Crystal & Case & Functional & Remark & Result \\
\hline
protolytic ligand substitution of NbCl5(g) with (CH3)3CNH2(g) that produces Nb((CH3)3CNH)Cl4(g) and releases HCl(g) & - & PBE0-D3(BJ)//ωB97X-D3(BJ) & the same calculation in ωB97M-V missed its lab check on transition metals' reaction enthalpies & reaction enthalpy at 298 K 9.1 kJ/mol \\
the gas-phase reaction Si3H8 → Si2H6 + SiH2 & - & rev-vdW-DF2//PBE0-D3(BJ) & not checked against measurements & reaction enthalpy at 298 K 229.1 kJ/mol \\
gas-phase reaction vtms → CH3CHCH2 + Si(CH3)2 & vtms: vinyltrimethylsilane, SiC5H12 & ωB97M-V//PBE0-D3(BJ) & not checked against measurements & reaction enthalpy at 298 K 257.0 kJ/mol \\
the gas-phase reaction SiPh(OMe)3 + H2O → SiPh(OH)(OMe)2 + MeOH & - & CCSD(T)//PBE0-D3(BJ) & not checked against measurements & reaction enthalpy at 298 K 5.1 kJ/mol \\
the gas-phase reaction Ni(PF3)4 → Ni(PF3)3 + PF3 & - & r2SCAN-D4//PBE0-D3(BJ) & the same calculation in ωB97M-V missed its lab check & reaction enthalpy at 298 K 173.4 kJ/mol \\
the gas-phase reaction As(OEt)3 → As(OH)(OEt)2 + C2H4 & - & ωB97M(2)//PBE0-D3(BJ) & not checked against measurements & reaction enthalpy at 298 K 56.0 kJ/mol \\
gas-phase reaction SeH(CF3) → Se + CHF3 & - & ωB97M-V//PBE0-D3(BJ) & not checked against measurements & reaction enthalpy at 298 K 135.4 kJ/mol; Gibbs energy of reaction at 298 K and 1 bar 101 kJ/mol; Gibbs energy of reaction at 500 K and 1 bar 78 kJ/mol; Gibbs energy of reaction at 700 K and 1 bar 56 kJ/mol \\
oxidative addition reaction Ir(CH2CHCH2)(CO)2 + SiH2Cl2 → IrH(CH2CHCH2)(SiHCl2)(CO)2 in the gas phase & - & r2SCAN-D4//ωB97X-D3(BJ) & the same calculation in ωB97M-V missed its lab check on transition metals' reaction enthalpies & reaction enthalpy at 298 K -93.3 kJ/mol \\
the gas-phase reaction SiMe3(NC4H8) + H2O → SiMe2(NC4H8)(OH) + CH4 & NC4H8: pyrrolidino & PBE0-D3(BJ) & - & reaction enthalpy at 298 K -103.8 kJ/mol; reaction entropy at 298 K and 1 bar -8 J/(mol K) \\
gas-phase formation of Co(SiH3)Cl and HCl from CoCl2 and SiH4 by silylation & - & PBE0-D3(BJ)//ωB97X-D3(BJ) & not checked against measurements & reaction enthalpy at 298 K 130.5 kJ/mol \\
gas-phase reaction Sc(NHMe)3 → ScH(NHMe)2 + HN=CH2 & - & CCSD(T)//PBE0-D3(BJ) & not checked against measurements & reaction enthalpy at 298 K 210.2 kJ/mol \\
the gas-phase silylation Ni(CH2CHCH2)Cp + SiH4 → Ni(SiH3)Cp + CH3CHCH2 & - & r2SCAN-D4//ωB97X-D3(BJ) & not checked against measurements & reaction enthalpy at 298 K 99.1 kJ/mol \\
gas-phase formation of Al(SiH3)(CH3)Cl and SiH3CH3 from Al(CH3)2Cl and Si2H6 by silylation & - & PW6B95-D3(BJ)//ωB97X-D3(BJ) & not checked against measurements & reaction enthalpy at 298 K 3.7 kJ/mol \\
the gas-phase reaction InH2(SMe) → InH + MeSH & - & r2SCAN-D4//PBE0-D3(BJ) & not checked against measurements & reaction enthalpy at 298 K 101.3 kJ/mol \\
gas-phase reaction Ti(OEt)4 → Ti(OH)(OEt)3 + C2H4 & - & r2SCAN-D4//PBE0-D3(BJ) & not checked against measurements & reaction enthalpy at 298 K 69.0 kJ/mol \\
gas-phase reaction In(OiPr)3 + NH3 → In(NH2)(OiPr)2 + iPrOH & - & ωB97M-V//PBE0-D3(BJ) & not checked against measurements & reaction enthalpy at 298 K 25.3 kJ/mol; Gibbs energy of reaction at 298 K and 1 bar 9 kJ/mol; Gibbs energy of reaction at 500 K and 1 bar -5 kJ/mol; Gibbs energy of reaction at 700 K and 1 bar -20 kJ/mol \\
the gas-phase addition MoOCl4 + SiH4 → MoH(SiH3O)Cl4 & - & ωB97M-V//ωB97X-D3(BJ) & not checked against measurements; a species has a lower, rearranged form & reaction enthalpy at 298 K 0.1 kJ/mol; Gibbs energy of reaction at 100 °C and 1 bar 48.7 kJ/mol; Gibbs energy of reaction at 200 °C and 1 bar 62.3 kJ/mol; Gibbs energy of reaction at 300 °C and 1 bar 75.8 kJ/mol; Gibbs energy of reaction at 400 °C and 1 bar 89.1 kJ/mol \\
the gas-phase reaction Ga(hfac)3 + H2O → Ga(OH)(hfac)2 + Hhfac & hfac: hexafluoroacetylacetonato & r2SCAN-D4//PBE0-D3(BJ) & not checked against measurements & reaction enthalpy at 298 K 85.7 kJ/mol \\
gas-phase reaction Ru(EtCp)Me(CO)2 + H2 → Ru(EtCp)H(CO)2 + CH4 & - & r2SCAN-D4//PBE0-D3(BJ) & not checked against measurements & reaction enthalpy at 298 K -83.2 kJ/mol \\
gas-phase formation of RhI(CO)2 and HCl from RhCl(CO)2 and HI by protonolysis & - & CCSD(T)//ωB97X-D3(BJ) & the same calculation in ωB97M-V missed its lab check on transition metals' reaction enthalpies & reaction enthalpy at 298 K -35.4 kJ/mol \\
the gas-phase ligand exchange RuF5 + SiH2Cl2 → RuClF4 + SiH2ClF & - & ωB97M-V//ωB97X-D3(BJ) & not checked against measurements & reaction enthalpy at 298 K -104.1 kJ/mol; Gibbs energy of reaction at 100 °C and 1 bar -104.9 kJ/mol; Gibbs energy of reaction at 200 °C and 1 bar -105.1 kJ/mol; Gibbs energy of reaction at 300 °C and 1 bar -105.3 kJ/mol; Gibbs energy of reaction at 400 °C and 1 bar -105.5 kJ/mol \\
the gas-phase reaction InMe2(NHtBu) → InMe2(NH2) + Me2C=CH2 & - & r2SCAN-D4//PBE0-D3(BJ) & not checked against measurements & reaction enthalpy at 298 K 62.1 kJ/mol \\
vapor-phase ligand metathesis of Pt(CH2CHCH2)2 with Zn(C2H5)2 giving Pt(CH2CHCH2)(C2H5) and Zn(CH2CHCH2)(C2H5) & - & PW6B95-D3(BJ)//ωB97X-D3(BJ) & not checked against measurements & reaction enthalpy at 298 K 92.7 kJ/mol \\
the gas-phase ligand exchange Co(tmeda)Cl2 + AlH3 → CoH(tmeda)Cl + AlH2Cl & tmeda: tetramethylethylenediamine & r2SCAN-D4//ωB97X-D3(BJ) & not checked against measurements & reaction enthalpy at 298 K 12.7 kJ/mol \\